Computed values

- InAl3N2P2 in P3m1, (11-20) surface, 8.8 Å film: r²SCAN conduction band minimum below the vacuum level 4.1 eV
- KBr3 in P-1, (001) surface, 14.0 Å film: GGA-PBEsol conduction band minimum below the vacuum level 4.2 eV
- trigonal Te(0001) in P3$_{1}$21, film 11.9 angstroms in thickness: BLYP conduction band minimum below the vacuum level 4.6 eV [experimental value: Te (P3121): electron affinity = 4.6 eV]
- In4GaAs5 in I-4, (100) surface, 19.0 Å film: r²SCAN conduction band minimum below the vacuum level 3.8 eV
- Ga$_{2}$InP$_{2}$Sb(100) in Imm2, film 8.1 angstroms in thickness: HSEsol conduction band minimum below the vacuum level 3.8 eV
- AgPb2ClBr4 in C2/m, (100) surface, 11.9 Å film: HSE12 conduction band minimum below the vacuum level 4.0 eV
- ordered In$_{0.6}$Al$_{0.4}$P$_{0.6}$As$_{0.4}$(100) in Imm2, film 8.2 angstroms in thickness: sX-LDA conduction band minimum below the vacuum level 4.1 eV
- Mn$_{2}$GeSe$_{4}$(101) in I-42m, film 15.2 angstroms in thickness: LDA (remark: not the ground state) conduction band minimum below the vacuum level 5.3 eV
- MoSnPtS$_{6}$ in P312, sheet, 2-layer slab: LDA conduction band minimum below the vacuum level 5.7 eV
- GaZn$_{2}$AgO$_{4}$(100) in I-42m, film 4.8 angstroms in thickness: HSE conduction band minimum below the vacuum level 5.2 eV
- CdV$_{2}$Cl$_{6}$ in C2/m, sheet, 2-layer slab: HISS (remark: not the ground state) conduction band minimum below the vacuum level 2.8 eV
- ordered Hf$_{0.5}$Ti$_{0.5}$SiO$_{4}$(010) in Immm, film 9.4 angstroms in thickness: r²SCAN conduction band minimum below the vacuum level 6.5 eV